{"formula": "ZnMgAs2O7", "sg": "C2/m, no. 12", "case": "C2 order with 67% unlike pairs", "xc": "PBEsol+D3", "remark": "doubtful: it includes the strain energy of another functional's geometry", "formation energy [eV per atom]": -1.63}
{"formula": "ordered Zn0.5Hg0.5S", "sg": "P-4m2, no. 115", "case": "+1.5% uniaxial strain along [100]", "xc": "SevenNet-0 (machine-learned potential)", "volume [Å³ per atom]": 23.6}
{"formula": "ordered MgS0.5Se0.5", "sg": "R3m, no. 160", "xc": "PET-OMAD-S (machine-learned potential)", "elastic constant C44 [GPa]": 12.46, "Poisson's ratio (Hill average)": 0.366, "longitudinal speed of sound in a polycrystal [km/s]": 5.037, "transverse speed of sound in a polycrystal [km/s]": 2.313, "elastic Debye temperature [K]": 267.9}
{"formula": "Hf3SrO6", "sg": "P4/mmm, no. 123", "xc": "PBEsol+U", "density of states within about 0.2 eV of the Fermi level [states/eV per atom]": 0.501}